InCd2CuS4 in No. 121, neutral Cd vacancy
functional: r2SCAN+rVV10
net moment change per monovacancy (ΔM_vac): 0.00 μB

Sc2MgO4 in No. 227, neutral O vacancy
functional: DFT (r2SCAN)
net moment change per monovacancy (ΔM_vac): 0.00 μB

TaHfC2 in No. 166, neutral C vacancy
functional: DFT (r2SCAN)
net moment change per monovacancy (ΔM_vac): 0.00 μB

SnAg2SeS2 in No. 36, neutral Ag vacancy
functional: r2SCAN+rVV10
net moment change per monovacancy (ΔM_vac): 0.00 μB

SnHgS3 in No. 20, neutral Hg vacancy
functional: DFT (r2SCAN)
net moment change per monovacancy (ΔM_vac): 0.00 μB

Sc6AsS3 in No. 11, neutral S vacancy
functional: DFT (r2SCAN)
net moment change per monovacancy (ΔM_vac): 1.99 μB

RuAc2O6 in No. 14, neutral O vacancy
functional: DFT (r2SCAN)
net moment change per monovacancy (ΔM_vac): 2 μB

Ga3Fe3Mn2 in No. 8, neutral Mn vacancy
functional: DFT (r2SCAN)
net moment change per monovacancy (ΔM_vac): 3.62 μB

Hf4UN5 in No. 166, neutral N vacancy
functional: DFT (r2SCAN)
net moment change per monovacancy (ΔM_vac): 0.00 μB

GaHf4C3 in No. 194, neutral Ga vacancy
functional: DFT (r2SCAN)
net moment change per monovacancy (ΔM_vac): 0.00 μB

CdHgTeS in No. 33, neutral Cd vacancy
functional: r2SCAN+rVV10
net moment change per monovacancy (ΔM_vac): 0.00 μB

Ti4Y3CaO12 in No. 6, neutral O vacancy
functional: DFT (r2SCAN)
net moment change per monovacancy (ΔM_vac): 0.00 μB

monocalcium aluminate (CaAl2O4) in No. 4, neutral O vacancy
functional: DFT (r2SCAN)
net moment change per monovacancy (ΔM_vac): 0.00 μB

ScBiSe3 in No. 11, neutral Se vacancy
functional: r2SCAN+rVV10
net moment change per monovacancy (ΔM_vac): 0.00 μB

Au3TiTe4 in P-43m, neutral Au vacancy
functional: r2SCAN+rVV10
net moment change per monovacancy (ΔM_vac): 0.00 μB

NaV2O4 in C2/c, neutral V vacancy
functional: r2SCAN+U
net moment change per monovacancy (ΔM_vac): -5 μB